Simulation summary

crystal & symmetry & system & method & remark & surface energy [J/m2] \\
\hline
Al5CuNi2Ti2(100) surface & P4/mbm & 8.7 Å thin film & HSE12 & doubtful: it includes the strain energy of another functional's geometry & 2.1 \\
Ag4Pd5Mg(110) surface & P4/mmm & 4.5 Å thin film & r²SCAN+SOC & doubtful: it includes the strain energy of another functional's geometry & 1.3 \\